* SiMe4 adsorbed on fluorinated monoclinic HfO2(-111), with 18.3 F per nm², associative (non-dissociative) adsorption at 0.76 nm⁻²: r2SCAN+rVV10 (remark: the surface is metastable, as it has a lower form; a bond of the surface opens) shortest interfacial H-Hf bond, adsorbate H to substrate Hf 2.69 Å, largest Δd(Si-C) on adsorption 0.017 Å